First-principles data

Q: What does DFT (LDA) give for the point defect As_In (q = 0) (next to 2 As and 2 Sb) in In5AsSb4 [Cm, No. 8] (30 atoms per supercell)?
A: The calculated E_LUMO − E_HOMO is 0.071 eV.